formula & symmetry & system & functional & remark & result \\
\hline
hexagonal Al$_5$W & P6$_3$22 & O$_\text{i}$-V$_\text{W}$ complex & r²SCAN & not checked against measurements & ΔE$_f$ relative to the most stable O site (Al-rich limit set by E$_f$ = 0 for a native defect) 0.67 eV; ΔE$_f$ relative to the most stable O site (W-rich limit set by E$_f$ = 0 for a native defect) 3.33 eV; E$_f$ − E$_f$,min for O sites at mid-range chemical potentials 2.00 eV \\
LaSi2 & I41/amd & interstitial O next to a vacancy of Si & r²SCAN & not checked against measurements & ΔE$_f$ relative to the most stable O site (La-rich limit set by E$_f$ = 0 for a native defect) 0.00 eV; ΔE$_f$ relative to the most stable O site (Si-rich limit set by E$_f$ = 0 for a native defect) 1.06 eV; E$_f$ − E$_f$,min for O sites at mid-range chemical potentials 0.48 eV \\
orthorhombic ScSi & Cmcm & O$_\text{i}$-V$_\text{Sc}$ complex, in a hole beside the vacant site & r²SCAN & not checked against measurements & ΔE$_f$ relative to the most stable O site (Sc-rich limit set by E$_f$ = 0 for a native defect) 5.73 eV; ΔE$_f$ relative to the most stable O site (Si-rich limit set by E$_f$ = 0 for a native defect) 0.74 eV; E$_f$ − E$_f$,min for O sites at mid-range chemical potentials 2.54 eV \\